DFT results

At the r2SCAN meta-GGA level, BiSbSi2O7 (C2, #5) (remark: doubtful: the cell and its end members may not have kept one structure) shows a formation energy referenced to the C2/m phases of Bi2Si2O7 and Sb2Si2O7 of -7.166 meV atom⁻¹.